Computed values

Q: What does r2SCAN give for monoclinic TlFeVS3 [P21/m, monoclinic]?
A: The distance between the nearest iron and sulfur atoms is 2.20 Å, the distance between the nearest vanadium and sulfur atoms is 2.45 Å and the distance between the nearest thallium and sulfur atoms is 2.99 Å.

Task: estimate the r²SCAN+rVV10 result for TiSeO3F2 [P21/c].
Answer: distance between the nearest selenium and oxygen atoms 1.68 Å, distance between the nearest titanium and fluorine atoms 1.80 Å and distance between the nearest titanium and oxygen atoms 1.80 Å

Task: estimate the r²SCAN+U+rVV10 result for CsKNiI4 [P21/m].
Answer: distance between the nearest nickel and iodine atoms 2.58 Å, distance between the nearest potassium and iodine atoms 3.54 Å and distance between the nearest cesium and iodine atoms 3.80 Å

Q: What does r2SCAN give for monoclinic PbAc2MgO6 [P21/c, monoclinic]?
A: The distance between the nearest magnesium and oxygen atoms is 2.10 Å, the distance between the nearest lead and oxygen atoms is 2.17 Å and the distance between the nearest actinium and oxygen atoms is 2.50 Å.

Q: What does r2SCAN give for tetragonal CoRhGa2 [P4/mmm, tetragonal]?
A: The distance between the nearest cobalt and gallium atoms is 2.50 Å and the distance between the nearest rhodium and gallium atoms is 2.59 Å.

Q: What does r2SCAN give for KPuN2 [R-3m]?
A: The distance between the nearest plutonium and nitrogen atoms is 2.27 Å and the distance between the nearest potassium and nitrogen atoms is 2.95 Å.

Q: What does r²SCAN+rVV10 give for monoclinic LiTl3Pa2Se6 [C2/m, monoclinic]?
A: The distance between the nearest protactinium and selenium atoms is 2.71 Å, the distance between the nearest lithium and selenium atoms is 2.89 Å and the distance between the nearest thallium and selenium atoms is 3.16 Å.

Task: estimate the r2SCAN result for Pt2CuAu6 [C2/m].
Answer: first-neighbor distance r(Au–Au) 2.80 Å, first-neighbor distance r(Pt–Pt) 2.81 Å and distance between the nearest copper and gold atoms 2.82 Å

Task: estimate the r²SCAN+U result for monoclinic Bi3FeCr2O12 [C2/c, monoclinic].
Answer: distance between the nearest chromium and oxygen atoms 1.62 Å, distance between the nearest iron and oxygen atoms 1.91 Å and distance between the nearest bismuth and oxygen atoms 2.18 Å

Task: estimate the r2SCAN result for orthorhombic TmOsB2 [Pnma, orthorhombic].
Answer: first-neighbor distance r(B–B) 1.77 Å, distance between the nearest osmium and boron atoms 2.23 Å and distance between the nearest thulium and boron atoms 2.57 Å

Q: What does r2SCAN give for tetragonal TiPt9Ga2 [P4/mmm, tetragonal]?
A: The distance between the nearest platinum and gallium atoms is 2.73 Å, the first-neighbor distance r(Pt–Pt) is 2.74 Å and the distance between the nearest titanium and platinum atoms is 2.74 Å.

Task: estimate the r2SCAN result for hexagonal MgTa3S6 [P6322, hexagonal].
Answer: distance between the nearest tantalum and sulfur atoms 2.46 Å and distance between the nearest magnesium and sulfur atoms 2.56 Å

Q: What does r2SCAN give for hexagonal LaPdP [P-6m2, hexagonal]?
A: The distance between the nearest palladium and phosphorus atoms is 2.46 Å and the distance between the nearest lanthanum and phosphorus atoms is 3.18 Å.

Task: estimate the r2SCAN result for tetragonal Ta4VRu3 [P4/mmm, tetragonal].
Answer: distance between the nearest tantalum and ruthenium atoms 2.71 Å and distance between the nearest tantalum and vanadium atoms 2.71 Å

Task: estimate the r2SCAN result for orthorhombic Bi2TiO5 [Pnma, orthorhombic].
Answer: distance between the nearest titanium and oxygen atoms 1.77 Å and distance between the nearest bismuth and oxygen atoms 2.15 Å

Q: What does r²SCAN+rVV10 give for monoclinic USbS4 [P2/m, monoclinic]?
A: The distance between the nearest uranium and sulfur atoms is 2.58 Å and the distance between the nearest antimony and sulfur atoms is 2.72 Å.